{"compound": "Rh(acac)(CO)2 adsorbed on Rh(211) precovered with 5.6 CH3 per nm²", "system": "1.78 nm² cell, acac: acetylacetonate", "method": "rev-vdW-DF2", "remark": "this method missed its lab check on clean surfaces; an adsorbed state may be short-lived", "change in adsorption energy from the clean surface (positive if weaker) [eV]": 1.78}
{"compound": "CH2OH(ads) on Ru(0001) at a preadsorbed hfac coverage of 1.3 nm⁻²", "system": "1.59 nm² cell, hfac: hexafluoroacetylacetonate", "method": "optB88-vdW//rev-vdW-DF2", "remark": "the same calculation in rev-vdW-DF2 missed its lab check on clean surfaces; the clean surface's cell may differ in width", "change in adsorption energy from the clean surface (positive if weaker) [eV]": -0.37}
{"compound": "NH2 adsorbed on (CH3)3CN-precovered Mo(321) with 3.0 (CH3)3CN per nm²", "system": "A = 1.67 nm²", "method": "r2SCAN+rVV10//rev-vdW-DF2", "remark": "the same calculation in rev-vdW-DF2 missed its lab check on clean surfaces; the layer has a lower arrangement that the search missed; the search may have missed a lower arrangement of the layer; the clean surface's cell may differ in width", "change in adsorption energy from the clean surface (positive if weaker) [eV]": 0.18}
{"compound": "WO2 adsorbed on the O-precovered (12.1 nm⁻²), Si-terminated (112) surface of tetragonal WSi2", "system": "A = 1.24 nm²", "method": "optB88-vdW//rev-vdW-DF2", "remark": "the same calculation in rev-vdW-DF2 missed its lab check on clean surfaces; the surface itself rearranges; the layer rearranges into a higher form than its reference, and a lower one may exist; an adsorbed state may be short-lived; may include a further rebuilding of the surface; the clean surface was searched harder than the layer", "change in adsorption energy from the clean surface (positive if weaker) [eV]": 0.90}
{"compound": "SiH3SiHSiH3 on CO-covered, Si-terminated CoSi2(111) (CO coverage 3.6 nm⁻²)", "system": "A = 1.12 nm²", "method": "r2SCAN+rVV10//rev-vdW-DF2", "remark": "the same calculation in rev-vdW-DF2 missed its lab check on clean surfaces; an adsorbed state may be short-lived; a bond is so stretched that an adsorbate may be little more than its pieces", "change in adsorption energy from the clean surface (positive if weaker) [eV]": 0.98}
{"compound": "adsorbed SiHI2 on the Ni-terminated δ-phase Ni2Si(100) slab (lattice parameters b < a < c) with a preadsorbed CO coverage of 5.7 nm⁻²", "system": "A = 1.05 nm²", "method": "optB88-vdW//rev-vdW-DF2", "remark": "the same calculation in rev-vdW-DF2 missed its lab check on clean surfaces; the layer rearranges into a higher form than its reference, and a lower one may exist; an adsorbed state may be short-lived", "change in adsorption energy from the clean surface (positive if weaker) [eV]": 0.71}
{"compound": "SiH4 adsorbed on the Si-terminated NbSi2(10-12) surface pre-covered by 6.5 Br nm⁻²", "system": "A = 1.53 nm²", "method": "r2SCAN+rVV10//rev-vdW-DF2", "remark": "the same calculation in rev-vdW-DF2 missed its lab check on clean surfaces; the surface itself rearranges; an adsorbed state may be short-lived; it binds differently on the clean surface", "change in adsorption energy from the clean surface (positive if weaker) [eV]": 0.70}
{"compound": "SiH3N(CH3)2 adsorbed on Si-terminated Mo3Si(110) precovered with 8.9 Si per nm²", "system": "1.35 nm² cell", "method": "optB88-vdW//rev-vdW-DF2", "remark": "the same calculation in rev-vdW-DF2 missed its lab check on clean surfaces; it binds differently on the clean surface", "change in adsorption energy from the clean surface (positive if weaker) [eV]": 1.17}
{"compound": "SiH3SiHSiH3 on Co/Si-terminated CoSi(100) + 0.6 iPr-dad/nm² precoverage", "system": "1.56 nm² cell, iPr-dad: 1,4-diisopropyl-1,4-diazabutadiene", "method": "RPBE//rev-vdW-DF2", "remark": "the same calculation in rev-vdW-DF2 missed its lab check on clean surfaces; the clean surface's cell may differ in width", "change in adsorption energy from the clean surface (positive if weaker) [eV]": 0.20}
{"compound": "Cu(dmap)2 adsorbed on Al-terminated θ-CuAl2(001) precovered with 3.8 CH3 per nm²", "system": "1.83 nm² cell, dmap: 1-dimethylamino-2-propoxide", "method": "r2SCAN+rVV10//rev-vdW-DF2", "remark": "the same calculation in rev-vdW-DF2 missed its lab check on clean surfaces; the surface itself rearranges; the layer rearranges into a higher form than its reference, and a lower one may exist; a pose with a barely broken bond is lower; an adsorbed state may be short-lived; a bond is so stretched that an adsorbate may be little more than its pieces; the search may have missed a lower arrangement of the layer; the clean surface was searched harder than the layer", "change in adsorption energy from the clean surface (positive if weaker) [eV]": 0.17}
{"compound": "IrCl3 adsorbed on Ir(111) precovered with 4.8 C2H5 per nm²", "system": "1.03 nm² cell", "method": "optB88-vdW//rev-vdW-DF2", "remark": "the same calculation in rev-vdW-DF2 missed its lab check on clean surfaces; it may split as it lands", "change in adsorption energy from the clean surface (positive if weaker) [eV]": 1.05}
{"compound": "SiH2I2 adsorbed on Si-terminated RhSi(011) (MnP type, axes b < a < c) carrying 8.8 preadsorbed Cl per nm²", "system": "A = 1.58 nm²", "method": "optB88-vdW//rev-vdW-DF2", "remark": "the same calculation in rev-vdW-DF2 missed its lab check on clean surfaces; an adsorbed state may be short-lived; it may split as it lands; it binds differently on the clean surface", "change in adsorption energy from the clean surface (positive if weaker) [eV]": 0.30}
{"compound": "SiH3/IrSi(011) (b < a < c setting, Si-terminated) with 8.9 Cl/nm² preadsorbed", "system": "A = 1.57 nm²", "method": "r2SCAN+rVV10//rev-vdW-DF2", "remark": "the same calculation in rev-vdW-DF2 missed its lab check on clean surfaces; an adsorbed state may be short-lived", "change in adsorption energy from the clean surface (positive if weaker) [eV]": 0.22}
{"compound": "PtF6/PtSi(011) (b < a < c setting, Si-terminated) with 17.7 Pt/nm² preadsorbed", "system": "A = 1.58 nm²", "method": "r2SCAN+rVV10//rev-vdW-DF2", "remark": "the same calculation in rev-vdW-DF2 missed its lab check on clean surfaces; an adsorbed state may be short-lived; it may split as it lands", "change in adsorption energy from the clean surface (positive if weaker) [eV]": 2.80}
{"compound": "CH3 on Al/Sc-terminated Al3Sc(111) with preadsorbed acac (2.5 nm⁻²)", "system": "2.03 nm² cell, acac: acetylacetonate", "method": "optB88-vdW//rev-vdW-DF2", "remark": "the same calculation in rev-vdW-DF2 missed its lab check on clean surfaces; the clean surface's cell may differ in width", "change in adsorption energy from the clean surface (positive if weaker) [eV]": 0.16}
{"compound": "IrCl(CO)3/IrAl(110) adsorption system (Al/Ir-terminated, 3.9 C2H5/nm² preadsorbed)", "system": "A = 1.02 nm²", "method": "r2SCAN+rVV10//rev-vdW-DF2", "remark": "the same calculation in rev-vdW-DF2 missed its lab check on clean surfaces; an adsorbed state may be short-lived; it may split as it lands", "change in adsorption energy from the clean surface (positive if weaker) [eV]": 0.01}